At the DFT (PBEsol) level, LaCoPtSi2 (lanthanum cobalt platinum silicide) [I-4m2] (on the lattice of LaCoCuSi2) shows a magnetic moment of 0.21 μ_B/atom. According to DFT (PBE), the Ni-Pd compound NiPd [Pm-3m] (at 1.5 GPa) has a magnetic moment of 0.52 μ_B/atom. At the DFT (PBEsol) level, CoAg2Cu [P2/m] shows a magnetic moment of 0.39 μ_B/atom. At the HSE06 hybrid DFT level, InVS2Se2 [P3m1] shows a magnetic moment of 0.11 μ_B/atom.